First-principles data

According to PET-MAD-S 1.6+D3(BJ) (machine-learned potential), F incorporated on the S sublattice in Mg2SO (P4/mmm) (doped at 1 in 8, biaxially strained by +0.5% in the (001) plane) has a substitution energy of -2.30 eV.

According to PBEsol, Mn substituting for Fe in Co2FeSi (Fm-3m) (1 in 8) has a substitution energy of -0.36 eV.

According to rVV10, As incorporated on the S sublattice in TlGaSSe (P-6m2) (site fraction 1/8) has a substitution energy of 1.22 eV.

According to PBE, Bi substituting for Te in Cd3Se2Te (P-3m1) (1 in 4) has a substitution energy of 0.92 eV.

At the PBEsol level, Cl incorporated on the Se sublattice in Mg2SSe (P-4m2) (site fraction 1/8) shows a substitution energy of 0.96 eV.

At the PET-OMat-S (machine-learned potential) level, Sb incorporated on the P sublattice (next to 4 Ga) in Ga3AlP4 (P-4m2) (site fraction 1/16) shows a substitution energy of 1.06 eV.

According to PBEsol, Nb on a lattice site in alpha-Ta (site fraction 1/32) has a substitution energy of -0.01 eV.

At the LDA level, Ga substituting for Ge in GeFe2O4 (I41/amd) (1 in 4) shows a substitution energy of -0.84 eV.

At the PET-MAD-S 1.6 (machine-learned potential) level, Nb incorporated on the Mo sublattice in W4Mo (R-3m) (site fraction 1/7) shows a substitution energy of -0.15 eV.

According to AM05, Sn incorporated on the Si sublattice in ThTc2Si2 (I4/mmm) (+1.6% biaxial strain in the (001) plane (indexed on the ordered cell), 1 in 10) (remark: doubtful: it includes the strain energy of another functional's geometry) has a substitution energy of 1.73 eV.

According to rev-vdW-DF2, Sc incorporated on the Hf sublattice in HfSe2 (P-3m1) (doped at 1 in 9, biaxially strained by -1.5% in the (0001) plane) (remark: doubtful: it includes the strain energy of another functional's geometry) has a substitution energy of -0.03 eV.

At the PBEsol+D3 level, Cu incorporated on the Zn sublattice in Cd2ZnTe3 (I-4m2) (site fraction 1/5) (remark: doubtful: it includes the strain energy of another functional's geometry) shows a substitution energy of 1.11 eV.